Computed values

Hf₂GaP in P6₃/mmc; hybrid DFT (HSE06); C33: 198.6 GPa; C44: 108.1 GPa; Poisson's ratio (Hill): 0.261; polycrystalline longitudinal sound velocity: 4.699 km s⁻¹; transverse sound velocity vt of the polycrystalline aggregate: 2.672 km s⁻¹; elastic-constant Debye temperature TD: 331.2 K
KNa2Cu3P2 in R-3m; PET-OMAD-S (machine-learned potential); atomic volume: 19.0 Å³ per atom
TaAuZn₄ in P6/mmm; SevenNet-0 (machine-learned potential); atomic volume: 15.5 Å³ per atom
Pb₄Sn₂S₃Se₃ in C2/m; hybrid DFT (HSE06); atomic volume: 27.3 Å³ per atom